AlN2Ti (#156), (11-20) facet, 7.9 Å thin film
functional: DFT (LDA)
work function: 3.4 eV

Au3CuSn4 (#12), (100) facet, 5.5 Å thin film
functional: DFT (PBE)
work function: 4.5 eV

CoFeNi (#107), (100) facet, 3.7 Å thin film
functional: DFT (PBEsol)
work function: 4.4 eV

ThCr2Si2-type As2BaRh2, (101) facet, 7.7 Å thin film
functional: DFT (LDA)
work function: 3.7 eV

AuCuHf2Zr2 (#12), (100) facet, 11.2 Å thin film
functional: DFT (PBEsol)
work function: 4.0 eV

Ta2VC3 (Immm), (001) surface, 14.0 Å film
functional: DFT (r2SCAN)
work function: 3.9 eV

GeNiPdSi (#31), (100) facet, 7.0 Å thin film
functional: DFT (PBE)
work function: 4.5 eV

AgCuIn4 (#97), (100) facet, 10.2 Å thin film
functional: PBE+D3(BJ)
work function: 3.9 eV

NiIrSi2 (Pmn21), (100) surface, 6.9 Å film
functional: DFT (r2SCAN)
work function: 5.0 eV

HfSi2Ti, (010) slab, slab thickness of about 10 Å, indexed in the ordered cell, Hf atoms nearest the surface replaced with Ta
functional: DFT (PBEsol)
work function: 4.3 eV

N2NbTa (#187), (11-20) facet, 8.9 Å thin film
functional: DFT (PBE)
work function: 4.0 eV

Au2Ga2In (#194), (0001) facet, 6.6 Å thin film
functional: DFT (r2SCAN)
work function: 4.2 eV